Calculated properties

According to r2SCAN ΔSCF on r2SCAN+rVV10 geometries, a C atom (in a molecule with no bond to the surface; bonded to 2 H, N and C; one of 2 alike) of intact adsorbed trimethyl(pyrrolidino)silane on α-cristobalite SiO₂(101) slab with single (Q3) silanols at a coverage of 4.9 nm⁻² (θ = 0.61 nm⁻²) (remark: not checked against measurements) has a core-level C 1s binding-energy shift (relative to C bonded to 2 H, N and C in gaseous SiMe3(NC4H8)) of 0.20 eV, an initial-state part of the C 1s shift (relative to C bonded to 2 H, N and C in gaseous SiMe3(NC4H8)) of 0.87 eV and a final-state (screening) part of the C 1s shift (relative to C bonded to 2 H, N and C in gaseous SiMe3(NC4H8)) of -0.67 eV. According to r2SCAN ΔSCF on r2SCAN+rVV10 geometries, a C atom (in C7H9; bonded to 3 H and C) of the adsorbed product of the step Ru(EtCp)2 → Ru(EtCp)* + EtCp* on Ru(0001) surface with a 1/4 ML p(2×2) oxygen adlayer in hcp hollow sites (θ = 0.99 nm⁻²) (remark: not checked against measurements; the product may have lower forms; the hole is probably overscreened in this small cell) has a core-level C 1s binding-energy shift (relative to C bonded to 3 H and C in gaseous Ru(EtCp)2, after adding the adsorbate-free surface's work function) of 0.22 eV and a final-state (screening) part of the C 1s shift (relative to C bonded to 3 H and C in gaseous Ru(EtCp)2, after adding the adsorbate-free surface's work function) of -1.61 eV. According to r2SCAN ΔSCF on r2SCAN+rVV10 geometries, a C atom (in CH3S; bonded to 3 H and S) of reacted MeSH (split into CH3S (on Si) and H (on Si)) on bare Si(100), with buckled dimers (p(2×2)) (coverage 0.85 per nm²) (remark: not checked against measurements; other products may be lower) has a core-level C 1s binding-energy shift (relative to C bonded to 3 H and S in gaseous MeSH) of -1.50 eV, an initial-state part of the C 1s shift (relative to C bonded to 3 H and S in gaseous MeSH) of 0.64 eV and a final-state (screening) part of the C 1s shift (relative to C bonded to 3 H and S in gaseous MeSH) of -2.14 eV.